[r2SCAN] AuGaSiF6 in P3: magnetic moment = 0.0 μB per atom